FeLiSi2O6 pyroxene [C2/c] / r2SCAN+SOC / orbital magnetic moment of iron with spins along [0.04 0 1] 0.014 μB / orbital magnetic moment of iron with spins along the b axis 0.013 μB
ZnMoV2 [Cmmm] / r2SCAN+SOC / magnetic anisotropy energy density 0.029 MJ/m³ / E_MCA 0.0052 meV per magnetic atom